First-principles data

According to DFT (r2SCAN), SrHfPd<sub>2</sub>(1 1 0) surface (space group P4/mmm, #123) (film 7.2 angstroms in thickness) has a work function of 2.91 eV.